{"formula": "ordered In₀.₅Al₀.₅P₀.₇₅As₀.₂₅", "sg": "#156", "xc": "sX-LDA", "computed minimum direct energy gap [eV]": 1.646}
{"formula": "Co₅Ni intermetallic", "sg": "#189", "case": "(101̄0) surface plane, 11.1 Å film", "xc": "BEEF-vdW", "density of states within about 0.2 eV of the Fermi energy [states/eV per atom]": 1.010, "spin polarisation of the electronic states near the Fermi level [%]": -72.08, "largest local magnetic moment (spin contribution) [Bohr magnetons]": 1.899}
{"formula": "magnesium nickel oxide (Mg₄NiO₅)", "sg": "#12", "case": "(100) surface plane, 17.1 Å film", "xc": "vdW-DF-cx", "largest local magnetic moment (spin contribution) [Bohr magnetons]": 1.535}
{"formula": "RuSeTe(100)", "sg": "#14", "case": "12.3 Å film", "xc": "HISS+SOC", "computed band gap [eV]": 1.9}